Computed values

Crystal & Space group & Method & Heat of formation [eV/atom] \\
\hline
Ag$_2$LiO$_4$V & I4/mmm, tetragonal & DFT (r2SCAN) & -1.54 \\